| formula | symmetry | functional | result |
|---|---|---|---|
| B2 TiCu | No. 221 | DFT-r2SCAN | Ti–Cu nearest-neighbor distance 2.65 Å |
| Ba$_4$Re$_6$O$_{19}$ | No. 197 | DFT-r2SCAN | Re–O nearest-neighbor distance 1.92 Å; Ba–O nearest-neighbor distance 2.51 Å |
| Cu$_2$SiSe$_4$ | No. 121 | DFT-r2SCAN | Si–Se nearest-neighbor distance 2.29 Å; Cu–Se nearest-neighbor distance 2.37 Å |
| Cs$_2$Pm$_2$ZrS$_6$ | No. 12 | r2SCAN+rVV10 | Zr–S nearest-neighbor distance 2.60 Å; Pm–S nearest-neighbor distance 2.81 Å; Cs–S nearest-neighbor distance 3.45 Å |